Calculated properties

compound & system & method & minimum Si–Ir separation [Å] & Bader partial charge on the Si solute [e] & dilation normal to the GB plane relative to the clean GB [Å] \\
\hline
silicon at a coherent Σ3 (111)[1-10] twin boundary in face-centered cubic iridium & substitutional at Ir site, 5.21 solute atoms/nm² & r²SCAN & 2.64 & 1.01 & -0.07 \\